Computed values

amorphous SiO2 with 4.1 OH per 100 Å² of surface, reaction O-[C4H12NSi]* + HfCp2Cl2 → O-Hf(C5H5)2Cl* + [C4H12NSi]Cl (HfCp2Cl2 = dichlorobis(cyclopentadienyl)hafnium) at a full inhibitor layer of bis(dimethylamino)dimethylsilane (bound by SiMe2(NMe2)2 + H* → SiC4H12N* + C2H7N; 2.1 per nm²), less one molecule per cell,, 1.45 nm² surface unit cell, gas-phase pressure of 10 Pa / transition-state theory on rev-vdW-DF2//r2SCAN+rVV10 (remark: not checked against measurements; a spectator ligand has slipped on or left its metal; one patch of a glass that a learned potential made; the reference layer relaxed to a lower form; the slab has a lower form; with estimated vibrations) / log10 of the rate constant of the reaction from the adsorbed state in s⁻¹ (250 °C) -16.3